{"formula": "Ti3MoAl2", "sg": "P4/mmm", "xc": "PET-MAD-S 1.6 (machine-learned potential)", "cell volume per atom [Å³/atom]": 16}